r2SCAN predicts that AlZr₂HfC (No. 36) has a calculated density of 7.425 g/cm^3, a mean NN distance of 2.414 Å, a unit-cell parameter a of 3.386 Å, a b lattice parameter of 11.58 Å, a unit-cell parameter c of 9.127 Å and a mean bond length at the Zr site for 2-fold coordination of 2.320 Å. PBEsol gives Pd₃Fe (No. 139) a density of states within about 0.2 eV of the Fermi energy of 0.739 states/eV per atom, an average band velocity magnitude at EF of 3.117 10⁵ m/s, a spin polarisation in the vicinity of the Fermi level of -40.37 %, a Voigt–Reuss–Hill shear modulus of 72.78 GPa, a VRH-averaged elastic modulus E of 194.6 GPa and an elastic constant C11 of 247.1 GPa. HSE06 predicts that the Ir₂SrSi₂(100) surface (No. 139) (film thickness 4.1 Å) has a work function φ of 4.0 eV. rev-vdW-DF2 gives a 2D slab of Ga₂SeS (No. 164) (2 layers thick) a cleavage energy Ecl of 0.3 J/m². PBEsol predicts that La2Sc4Ge3O2 (I4/mmm) (remark: without LO-TO splitting) has a highest phonon wavenumber at q = 0 (without LO–TO splitting) of 418 cm^-1. r2SCAN predicts that the SnCuBa(100) surface (No. 129) (film thickness 7.0 Å) has a calculated VBM–CBM gap of 0.0 eV. HSE06 gives Ir₃PdCa₆Sr₄ (No. 1) (remark: doubtful: it includes the strain energy of another functional's geometry) a heat of formation of -0.3 eV atom⁻¹. optB88-vdW gives a neutral O interstitial in Ti3VO8 (Immm) (36-atom cell) a density of states within about 0.4 eV of the Fermi energy of 0.211 states/eV per atom, a spin polarisation in the vicinity of the Fermi level of 24.66 %, a cell spin magnetic moment of 0.981 Bohr magnetons and a max. atomic spin moment ms of 0.711 Bohr magnetons. In the lab, undoped Pb3O4 (red lead, P42/mbc) shows a band gap of 2.14 eV. HSE06 gives As incorporated on the O sublattice (site 2 of 2) in red lead (Pb₃O₄) (1 out of 16) a calculated widest DOS gap near the Fermi level EF of 0.948 eV, a calculated E_LUMO − E_HOMO of 0.948 eV, a cell spin magnetic moment of 1 Bohr magnetons and a max. atomic spin moment ms of 0.341 Bohr magnetons. r2SCAN gives Re substituting for Si in Bi2Si3O9 (P63/m) (1 in 6) (remark: doubtful: two programs disagree under PBEsol) a max. atomic spin moment ms of 0.494 Bohr magnetons. MS2 predicts that a neutral Ni self-interstitial in Al₉Cu₄Ni₂ (No. 164) (45-atom simulation cell) has a density of states within about 0.4 eV of the Fermi energy of 0.233 states/eV per atom. HSE12s predicts that the ZnPt₂RhSc₄(101̄0) surface (No. 166) (film thickness 6.6 Å) has a work function φ of 3.4 eV. LDA gives In incorporated on the Zn sublattice (site 4 of 4) in Zn₄Cd₄Se₇Te (No. 6) (1 out of 8) (remark: doubtful) a cell spin magnetic moment of 0.433 Bohr magnetons and a max. atomic spin moment ms of 0.117 Bohr magnetons. r2SCAN predicts that Cd₂SiGeO₆ (No. 146) (remark: doubtful) has a hole effective mass (harmonic mean over directions) of 2.257 m₀. BEEF-vdW predicts that a (001) surface slab of Co₂Mn₃ (t_film ≈ 9 Å, surface ∥ parent {11-21}_hex, Ni replacing the outermost Co) (remark: doubtful) has a density of states within about 0.2 eV of the Fermi energy of 1.232 states/eV per atom, a spin polarisation in the vicinity of the Fermi level of -4.08 % and a max. atomic spin moment ms of 3.486 Bohr magnetons. HSE06 predicts that VTi₃O₆ (No. 146) (remark: doubtful) has a max. atomic spin moment ms of 2.405 Bohr magnetons.